First-principles data

| Compound | Case | Method | Remark | log10 of the net rate per site in s⁻¹ at 150 °C, for this reaction in the absence of competing ones | log10 of the net rate per site in s⁻¹ at 250 °C, for this reaction in the absence of competing ones | log10 of the net rate per site in s⁻¹ at 350 °C, for this reaction in the absence of competing ones |
|---|---|---|---|---|---|---|
| clean TiN(100) | reaction Ru(EtCp)2 → C14H17Ru* + H* (by C-H scission, on the surface's metal atoms; Ru(EtCp)2 = bis(ethylcyclopentadienyl)ruthenium) at a full inhibitor layer of pentanenitrile (bound by BuCN → C5H8N* + ½ H2; 2.8 per nm²), less one molecule per cell,, lateral cell area 1.78 nm², under 10 Pa of gas | transition-state theory on rev-vdW-DF2//r2SCAN+rVV10 | not checked against measurements; assumes that the H is carried off; its electronic state is in doubt; no saddle was found; other bonds change too; the products lie above the transition state; with estimated vibrations | -4.2 | -3.4 | -3.0 |
| Cu (111), bare | reaction CoCp(CO)2 → Co(C5H5)(CO)* + CO* (CoCp(CO)2 = dicarbonyl(cyclopentadienyl)cobalt) at a full inhibitor layer of butanethiol (bound by BuSH → C4H9S* + ½ H2; 6.1 per nm²), less one molecule per cell,, lateral cell area 1.48 nm², under 10 Pa of gas | transition-state theory on r2SCAN+rVV10 | not checked against measurements; the product can fall back, so it assumes a further step that takes 1 s; the top may be a constrained point on the way into the layer; with estimated vibrations | -24.1 | -22.0 | -20.6 |